{"formula": "Sn3S4Se2", "sg": "P3m1, No. 156", "xc": "LAK", "average electron effective mass [m_e]": 0.37}
{"formula": "GaIn3TeSe3", "sg": "P3m1, No. 156", "case": "uniaxially strained by -1% along [0001]", "xc": "PBE+D3(BJ)", "remark": "doubtful: the gap is so narrow that the bands may be inverted", "average electron effective mass [m_e]": 0.06}
{"formula": "AlScN2", "sg": "P3m1, No. 156", "case": "uniaxially strained by -1.2% along [11-20]", "xc": "GLLB-SC", "average electron effective mass [m_e]": 0.33}
{"formula": "AlInN2", "sg": "P3m1, No. 156", "xc": "PBEsol", "average electron effective mass [m_e]": 0.14}